formula & system & method & remark & equilibrium defect charge state across the full band gap of In0.5Ga0.5As [e] \\
\hline
As vacancy close to the In0.5Ga0.5As(110)/Al2O3 interface & d = 7.1 Å from interface 1 on the In0.5Ga0.5As side, upper In0.5Ga0.5As (110) face contacting Al2O3, 2×Ga + 2×In coordination & HSE06 & one site in one model; shallow levels aren't counted & 1 \\